1. TiMo₂Ta₂C₅ [I4/mmm]: DFT-PBEsol near-Fermi-level density of states (DOS, window half-width ≈ 0.2 eV) 0.392 states/eV per atom
2. DyFePd [Pnma]: DFT-PBE atomic volume 19.1 Å^3/atom
3. ScLiS₂ [R3̄m], -3% biaxial strain in the (0001) plane, other dimensions held: DFT-PBEsol energy difference ΔE with respect to the unstrained lattice 18.02 meV/atom, average of the two in-plane principal stresses (tension taken as positive) -5.868 GPa
4. AgScBr₄ [P2/m]: PBE+D3(BJ) bulk modulus B0 17 GPa